First-principles data

| Compound | Functional | Nearest-neighbor Os distance at the lowest-energy site [Å] | Height h at the preferred adsorption site, above the top atom of the clean surface [Å] | Bader charge at the most stable site [e] | Size of the adatom's Hirshfeld spin moment at its lowest-energy binding site [Bohr magnetons] | Energy of the hcp hollow relative to the fcc hollow [eV] |
|---|---|---|---|---|---|---|
| phosphorus adatom on osmium (0001) | r2SCAN+rVV10 | 2.34 | 1.67 | -0.15 | 0.00 | -0.295 |